DFT results

At the RPBE//r2SCAN+rVV10 level, the etch step (*Si)2(*SiF)SiF + HF(g) → (*Si)2SiF2 + *SiHF (HF breaking the Si-Si dimer bond; biaxially strained by -2%) on fluorine-passivated Si(100)-2×1 surface with one fluorine atom on each dimer atom (1.14 nm² supercell) (remark: not checked against measurements) shows an adsorption energy of the pre-reaction complex (negative if exothermic) of 0.03 eV and a relative energy of the product (separated reactants = 0) of -0.78 eV. At the rev-vdW-DF2//r2SCAN+rVV10 level, the reaction O-Hf(NEt2)3* + H2O → O-Hf(NEt2)2(OH)* + HNEt2 (co-reactant's ligand exchange; following O-H* + Hf(NEt2)4 → O-Hf(NEt2)3* + HNEt2; the grafted Hf is bonded to one O and one OH of the surface) on α-cristobalite SiO₂(101) with single silanols (one OH per surface Si) at 4.9 per nm² (surface cell area 1.63 nm²) (remark: not checked against measurements) shows a precursor-state adsorption energy before reaction (negative = bound) of -0.79 eV, a reaction energy from separated reactants to separated products of -0.14 eV, a reaction energy at the most stable site found, from separated reactants to separated products of -0.58 eV, a reaction energy excluding product desorption (separated reactants to adsorbed products) of -0.77 eV and an energy required to desorb the gaseous product of 0.63 eV.